amorphous Ge-S-Sb-Te (31 at.% S, 21 at.% Sb and 13 at.% Te, balance Ge)
functional: DFT (r2SCAN)
remark: a learned potential made the glass
static relative permittivity: 26.690

amorphous Si85Ge15 oxide
functional: DFT (r2SCAN)
remark: a learned potential made the glass
static relative permittivity: 4.158

amorphous Si5Se95
functional: DFT (r2SCAN)
remark: a learned potential made the glass
static relative permittivity: 7.565

non-crystalline (Al2O3)0.361(HfO2)0.639
functional: DFT (r2SCAN)
remark: a learned potential made the glass
static relative permittivity: 12.677

amorphous Hf67Ti23Nb10 oxide
functional: DFT (r2SCAN)
remark: a learned potential made the glass
static relative permittivity: 21.116

amorphous Si25.2B10.7Ba6.8O25.8N31.5
functional: DFT (r2SCAN)
remark: a learned potential made the glass
static relative permittivity: 7.656

amorphous Al38.9Si4.8O32.6N23.6
functional: DFT (r2SCAN)
remark: a learned potential made the glass
static relative permittivity: 9.395

amorphous Se-Ge-S (24 at.% Ge and 20 at.% S, balance Se)
functional: DFT (r2SCAN)
remark: a learned potential made the glass
static relative permittivity: 7.110

amorphous Al23.9La14.3Lu3.8O48.2N9.9
functional: DFT (r2SCAN)
remark: a learned potential made the glass
static relative permittivity: 16.169

amorphous Si-N-O (12 at.% N and 6 at.% O, balance Si, 2.374 g/cm3)
functional: DFT (r2SCAN)
remark: a learned potential made the glass
static relative permittivity: 17.268

amorphous Si65P17B13Y5 oxide
functional: DFT (r2SCAN)
remark: a learned potential made the glass
static relative permittivity: 4.377

amorphous hafnium aluminum zirconium oxide (Hf0.46Al0.35Zr0.19O1.825)
functional: DFT (r2SCAN)
remark: a learned potential made the glass
static relative permittivity: 17.581